First-principles data

[r2SCAN meta-GGA] RhCuCa₂N₂ [Pmmm, no. 47]: worst-axis resistivity scaling figure of merit ρ0 × λ = 267 ×10⁻¹⁶ Ω m²
[r2SCAN+rVV10] ordered Rb₀.₅K₀.₅PbSb [P3m1, no. 156]: avg. Bader vol. (Rb) = 31.3 Å³, avg. Bader vol. (K) = 23.5 Å³, avg. Bader vol. (Pb) = 42.2 Å³, avg. Bader vol. (Sb) = 45.8 Å³
[r2SCAN+U] ordered Mg₀.₅Zn₀.₅V₂O₅ [Amm2, no. 38]: m*h,b = 2.2 m0
[r2SCAN+U] MnCaO₂ [P4/mmm, no. 123]: valence-band separation Ev1 − Ev2 within the VBM spin channel = 0.00 eV